Computed values

According to PBEsol, Y3Ge7 (space group Cmmm) (+2.4% biaxial strain in the (001) plane) has a density of electronic states g(E) within roughly 0.2 eV on either side of the Fermi level of 0.393 states/eV per atom, an elastic strain energy of 9.399 meV/atom and an average in-plane normal stress (+ tensile, − compressive) of 3.027 GPa.